{"formula": "RuAl (ruthenium aluminide)", "sg": "Pm3̄m", "case": "Fe_Al center", "xc": "RPBE", "remark": "not checked against measurements", "E_f − E_f,min for Fe sites, Ru-rich limit bounded by zero native defect formation energy [eV]": 0.00, "E_f − E_f,min for Fe sites, Al-rich limit bounded by zero native defect formation energy [eV]": 0.82, "E_f − E_f,min for Fe sites at mid-range chemical potentials [eV]": 0.00}
{"formula": "bare Ru(0001) slab", "case": "(1,3-cyclohexadiene)(p-cymene)ruthenium adsorbed, lateral cell area: 1.01 nm²", "xc": "rev-vdW-DF2//r2SCAN+rVV10", "remark": "this method missed its lab check on desorption; crowded by its periodic images; the adsorbed molecule has a nearly broken bond", "molecular E_ads, negative for exothermic adsorption [eV]": -2.74}
{"formula": "amorphous InGaZnO₄ with a low mass density of 5.24 g cm⁻³", "case": "O atom (of a hydroxyl; neighbours Ga at 1.85 Å (which has 4 O), In at 2.15 Å (3 O); H at 0.998 Å; 1.0 Å from the defect) at interstitial H (charge -1; as a hydroxyl; nearest metals Ga at 2.5 Å, Zn at 2.5 Å, In at 2.7 Å, Zn at 3.0 Å and In at 3.1 Å)", "xc": "LAK on r2SCAN geometries", "remark": "such values missed their lab check; a learned potential made the glass; it may ionize in a larger cell; metals trap two of the electrons, and in HSE06 such forms are almost never as stable as charge +1; includes a lasting rearrangement of the glass", "¹⁷O C_Q [MHz]": 6.56, "EFG asymmetry parameter η": 0.66}
{"formula": "V–Cu pair (neutral atoms, isolated)", "case": "lowest electronic state found, relative to the separated-atom limit", "xc": "scalar-relativistic CCSD(T)", "remark": "not checked against measurements; less sure, as one determinant describes the pair poorly", "pair interaction energy at an interatomic distance of 1.1 Å [eV]": 45.00, "pair interaction energy at an interatomic distance of 1.2 Å [eV]": 27.71, "pair interaction energy at an interatomic distance of 1.3 Å [eV]": 17.07}